| Crystal | Space group | Case | Theory | Remark | Result |
|---|---|---|---|---|---|
| clean tungsten (110) surface | - | reaction [C4H10O3P]* + MoOCl4 → Cl* + [C4H10O3P]MoOCl3* at a full inhibitor layer of butylphosphonic acid (bound by BuPO3H2 → PC4H10O3* + ½ H2; 5.4 per nm²), less one molecule per cell,, 1.48 nm² cell | r2SCAN+rVV10 | not checked against measurements; from a constrained structure, not a true saddle; the reference layer relaxed to a lower form | E_TS − E(separated reactants) -1.72 eV |
| TaCl5 adsorbed on Si(100)-(2×1), with one Cl on each dimer atom | - | coverage 0.85 per nm², intact | ωB97M-V//r2SCAN+rVV10 | not checked against measurements | binding energy to the surface (negative if bound) -0.45 eV |
| c-boron nitride | - | C_N-V_N, in its lowest form at each charge | HSE06 | not checked against measurements | change in defect formation energy at -1.5% volumetric strain under hydrostatic deformation, charge state 0 25 meV; change in defect formation energy at +1.5% volumetric strain under hydrostatic deformation, charge state 0 -35 meV; formation energy relative to the unstrained crystal at -2% biaxial strain in the (001) plane, most stable orientation, defect charge 0 -29 meV; formation energy relative to the unstrained crystal at +2% biaxial strain in the (001) plane, most stable orientation, defect charge 0 -126 meV; E_form(ε = -1%) − E_form(ε = 0), uniaxial σ ∥ [110], q = 0, lowest-energy orientation -3 meV; E_form(ε = +1%) − E_form(ε = 0), uniaxial σ ∥ [110], q = 0, lowest-energy orientation -42 meV |
| non-crystalline SiO₂ with 4.1 surface OH groups per square nanometer | - | reaction O-[C4H12NSi]* + Ru(EtCp)(dmpd) → O-Ru(EtCp)* + [C4H12NSi]dmpd (Ru(EtCp)(dmpd) = (2,4-dimethylpentadienyl)(ethylcyclopentadienyl)ruthenium) at a full inhibitor layer of bis(dimethylamino)dimethylsilane (bound by SiMe2(NMe2)2 + H* → SiC4H12N* + C2H7N; 2.1 per nm²), 1.45 nm² cell | rev-vdW-DF2//r2SCAN+rVV10 | not checked against measurements; from a constrained structure, not a true saddle; one patch of a glass that a learned potential made; the slab has a lower form | E_TS − E(separated reactants) 3.30 eV; activation energy from the adsorbed state 4.06 eV |
| amorphous In-Ga-Zn oxide (In:Ga:Zn = 3:2:1) | - | O atom (bonded to 2 In and 1 Ga; 3.32 Å from the defect) at an O vacancy holding one H (charge -1; as H on metal; the missing O was bonded to 3 In and 1 Ga; nearest metals Ga at 2.0 Å, In at 2.3 Å, In at 2.3 Å, In at 2.8 Å and Zn at 3.5 Å) | r²SCAN | such values missed their lab check; a learned potential made the glass; it may ionize in a larger cell; metals trap two of the electrons, and in HSE06 such forms are almost never as stable as charge +1; includes a lasting rearrangement of the glass | electric quadrupole coupling constant C_Q of the O-17 nucleus 5.75 MHz; asymmetry parameter η of the electric field gradient tensor 0.35 |
| peroxide defect (q = +2) formed by hole self-trapping in amorphous Ga-Zn oxide with Ga:Zn = 5:1 | - | on atoms within a few Å of an O site at the top of the valence band, originally bonded to Ga at 1.88 Å, Ga at 1.91 Å, Zn at 1.92 Å | HSE06 (relaxed in HSE06) | a learned potential made the glass; not checked against measurements, and a related check on crystals missed; one site in one model | correlation energy U including structural relaxation -0.43 eV |
| transition state (TS) of SiCl(CH₃)₃(g) + Si(OSiH₃)₃(g) → Si(CH₃)₃(g) + SiCl(OSiH₃)₃(g) | - | doublet path; second reactant: a molecular model of an E′ centre, which is a threefold Si with an unpaired electron; surface modeled: silica | ωB97X-D3(BJ) | - | r_Si–Cl (breaking bond) 2.58 Å; Mayer bond order for the Si-Cl bond being cleaved 0.40; forming Si–Cl bond length 2.46 Å; MBO of the forming Si–Cl bond 0.50 |
| zinc-blende aluminium arsenide | - | point defect Mg_Al, with the pure elements as reservoirs | r2SCAN with HSE06 band edges | not checked against measurements | defect formation energy at mid-gap 0.39 eV; ground-state defect charge for E_F − E_V = E_g/2 -1 e |
| AlH₃* → AlH₂* + H* on Cu(111) | - | - | rev-vdW-DF2 | this method missed its lab check | activation barrier relative to the adsorbed reactant 0.05 eV; transition-state energy referenced to the vapour-phase reactant -1.74 eV |
| neutral As atom interacting with a neutral Tl atom in vacuum | - | lowest electronic state found, relative to the separate atoms | scalar-relativistic ωB97M-V | not checked against measurements; lacks spin-orbit coupling, which matters here | interatomic potential at 1.1 Å 139.6 eV; interatomic potential at 1.2 Å 88.21 eV; interatomic potential at 1.3 Å 56.27 eV; interatomic potential at 1.4 Å 36.00 eV; interatomic potential at 1.5 Å 22.93 eV; interatomic potential at 1.6 Å 14.41 eV |
| (0001) surface of wurtzite CoO bearing 5.7 bridging OH groups per square nanometre, representing cobalt native oxide | - | reaction Ru(tmm)(CO)3 → Ru(tmm)(CO)2* + CO (Ru(tmm)(CO)3 = tricarbonyl(trimethylenemethane)ruthenium) at a full inhibitor layer of acetylacetone (enol) (bound by Hacac + OH* → C5H7O2* + H2O; 2.8 per nm²), 1.40 nm² cell, gas at 10 Pa | transition-state theory on HSE06-D3(BJ)//r2SCAN+rVV10 | not checked against measurements; a higher saddle may lie on the way; with estimated vibrations | log10(net TOF / s⁻¹) at 150 °C, without competing reactions -28.7; log10(net TOF / s⁻¹) at 250 °C, without competing reactions -23.3; log10(net TOF / s⁻¹) at 350 °C, without competing reactions -19.7 |
| F-decorated O vacancy near the interface of amorphous Al₂O₃ on amorphous InGaZnO₄ | - | 2.0 Å into the amorphous Al2O3 from interface 1 | HSE06 | one site in one model; a lower structure may be missing; not checked against measurements | F dissociation energy to interstitial F 4.2 Å into a-Al₂O₃, E_F at the VBM of a-InGaZnO₄ 2.20 eV; E_B, positive when bound, relative to interstitial F 4.2 Å deep in amorphous Al₂O₃, E_F at the centre of the amorphous InGaZnO₄ gap 2.20 eV; E_b (positive if bound) vs. interstitial F 4.2 Å into amorphous Al₂O₃, E_F at the conduction band minimum of amorphous InGaZnO₄ 2.20 eV |
| 1,3-cyclohexadiene on the Rh(211) surface | - | chd: 1,3-cyclohexadiene | r2SCAN+rVV10//rev-vdW-DF2 | the same calculation in rev-vdW-DF2 missed its lab check on binding energies; the slab's lower magnetic state isn't used | Gibbs free energy change on adsorption (harmonic) at 200 °C and 10 Pa -1.98 eV; Gibbs free energy change on adsorption (harmonic) at 300 °C and 10 Pa -1.70 eV; Gibbs free energy change on adsorption (harmonic) at 400 °C and 10 Pa -1.43 eV |
| amorphous InGaZnO4 of low density (5.24 g/cm³) | - | Ga atom (bonded to 5 O; 3.73 Å from the defect) at an O vacancy holding two H (charge 0; as two H on metals; the missing O was bonded to 2 In and 2 Zn; nearest metals In at 1.9 Å, In at 2.2 Å, Zn at 2.3 Å, Zn at 2.3 Å and Ga at 3.4 Å) | r²SCAN | such values missed their lab check; a learned potential made the glass | nuclear quadrupole coupling constant C_Q of ⁷¹Ga -15.0 MHz; asymmetry parameter η of the electric field gradient tensor 0.60 |
| amorphous In-Ga-Zn oxide (In:Ga:Zn = 3:1:2) | - | O atom (bonded to 2 In, 1 Ga and 1 Zn; to 1 In, 1 Ga and 1 Zn without the defect; 3.99 Å from the defect) at an O vacancy holding two H (charge +2; as one H on metal and a hydroxyl; the missing O was bonded to 1 In, 1 Ga and 2 Zn; nearest metals Zn at 1.7 Å, Ga at 2.0 Å, Zn at 2.1 Å, In at 3.0 Å and Ga at 3.4 Å) | HSE06 on r2SCAN geometries | such values missed their lab check; a learned potential made the glass; includes a lasting rearrangement of the glass | electric quadrupole coupling constant C_Q of the O-17 nucleus 4.50 MHz |
| the reaction Ti(N(CH3)2)* + H* → Ti* + HN(CH3)2* on Si-terminated C49-TiSi2(021) (axes a < c < b) | - | - | harmonic transition-state theory on optB88-vdW//rev-vdW-DF2 | the same calculation in rev-vdW-DF2 missed its lab check on barriers | lg(k_f/s⁻¹) at 200 °C, site-normalised, unit coverages -9.7; lg(k_f/s⁻¹) at 300 °C, site-normalised, unit coverages -6.0; lg(k_f/s⁻¹) at 400 °C, site-normalised, unit coverages -3.3; log10(k_rev/s⁻¹) at 300 °C, per site at unit coverages 3.6 |
| the gas-phase dissociative ionization e⁻ + SiMeCl2 → SiCl2 + CH3⁺ + 2 e⁻ | - | - | ωB97M-V//ωB97X-D3(BJ) | not checked against measurements | E_th (thermochemical, 0 K) 11.64 eV |
| gas-phase dissociation P(iPr)Cl2⁺ → P(iPr)Cl⁺ + Cl | - | - | ωB97M-V//ωB97X-D3(BJ) | not checked against measurements | dissociation energy D_0 2.50 eV |
| ZrO₂:Ba (Pca2₁, 3.12% cation-site substitution, 1.56% of O sites vacant for charge balance) | - | (111) film at +3% biaxial strain, one quasi-random Zr31BaO63 cell, uniform polarization reversal with oxygen crossing the cation planes, through Pbcm | LDA | the same calculation in r2SCAN+rVV10 missed its lab check; real films switch at far lower fields | intrinsic coercive field for forward switching, from the steepest slope of the energy path 16.8 MV/cm; intrinsic switching field from the maximum slope of the energy path, backward 15.2 MV/cm |
| regular Si-Si bond + O near the SiO₂/Si(001) interface (model 3) | - | 1.6 Å into the Si from interface 1 | HISS | one site in one model; one charge is only metastable; the same calculation in HSE06 missed its lab check | (+1/0) charge transition level above the Si VBM -1.03 eV |
| the reaction Al(C2H5)2(dmap)* → Al(C2H5)2* + dmap* on Al-terminated θ-CuAl2(001) | - | dmap: 1-dimethylamino-2-propoxide | r2SCAN+rVV10//rev-vdW-DF2 | the same calculation in rev-vdW-DF2 missed its lab check; the barrier may be too low, as DFT didn't follow the whole path; the barrier may be far too high, as the path may not begin at the reactant's lowest pose; an earlier saddle may be higher | activation barrier relative to the adsorbed reactant 1.42 eV; transition-state energy referenced to the vapour-phase reactant -0.51 eV |
| H-covered Si₀.₅Ge₀.₅(100) surface (2×1, 1 H on each dimer atom) | - | etch step (*Si)GeH3 + *Si-H → *Si + *Si + GeH4(g) (GeH4 leaving, with a neighbour's H; once the site has reacted with 2 H2), at the Ge that starts bonded to H at 1.53, H at 1.53, H at 1.54 and Si at 2.39 Å, whose 2.39 Å bond breaks, 1.22 nm² cell | r2SCAN+rVV10 | may include the relief of strain in an etched pit; one random arrangement of the alloy | zero-point correction to the reaction energy (to the separated products) -0.08 eV |
| F_i defect in amorphous In-Ga oxide, cation ratio In:Ga = 1:2 | - | mean over sites, Fermi level at the conduction band minimum, against ½F2 | r²SCAN | a learned potential made the glass; not checked against measurements | E_form, charge state -1 -3.23 eV |
| L12 Ni3Ge | Pm-3m | r2SCAN structure | r²SCAN | - | G/A (ballistic) across (001) 0.270 ×10¹⁵ S/m²; G/A (ballistic) across (110) 0.301 ×10¹⁵ S/m²; G/A (ballistic) across (111) 0.303 ×10¹⁵ S/m² |